Computed values

Task: estimate the transition-state theory on r2SCAN+rVV10 result for the reaction O-H* + ZnEt2 → O-ZnEt* + C2H6 (ZnEt2 = diethylzinc) on OH-terminated amorphous HfO2 (6.7 OH nm⁻²) (A = 1.19 nm², P = 10 Pa) (remark: not checked against measurements; one patch of a glass that a learned potential made).
Answer: activation energy from the local Arrhenius slope for gaseous product desorption at 250 °C 0.20 eV, log10 of the product desorption prefactor in s⁻¹ (250 °C) 14.6 and log10 of the first-order rate constant for desorption of the gaseous product in s⁻¹ at 250 °C 12.6